First-principles data

| compound | system | functional | remark | net number of Mo atoms deposited per unit area per cycle at 300 °C [atoms/nm²] | net number of Mo atoms deposited per unit area per cycle at 400 °C [atoms/nm²] |
|---|---|---|---|---|---|
| Mo(CO)₆/HCOOH thermal ALD process for Mo on Mo(321) | doses: 10 Pa for 2 s then 100 Pa for 10 s, with 5 s purges | a mean-field microkinetic model on optB88-vdW//rev-vdW-DF2 (worse than guessing on published processes) | this model missed its lab check; every site acts as a step edge in the model; the model has no sink for the precursor's carbon, so any that stays limits growth; saturation is unsure, as dense layers rebuild the surface; unlimited, CVD-like growth from an endless supply of gas, with solid C favoured | 120000 | 28000 |